DFT (PBE) run on trigonal AlGaPSb (11-20) surface (P3m1), 4.1 Å thick layer finished: IP = 5.4 eV
DFT (PBEsol) run on cubic Ga4ZnCdO8 (F-43m), neutral point defect Zn_Ga, supercell size: 28 atoms finished: average outward displacement of the defect's nearest neighbors = 0.056 Å, max. displacement of host atoms = 0.069 Å
HSE06@PBE run on orthorhombic ordered Sn0.25Si0.75 (010) surface (Fmm2), 14.5 Å layer with hydrogen surface passivation finished: calculated min. direct gap = 1.194 eV
SevenNet-0 (machine-learned potential) run on tetragonal Au2LaSi2 (100) surface (I4/mmm), 6.6 Å thick layer finished: specific surface energy = 0.7 J/m^2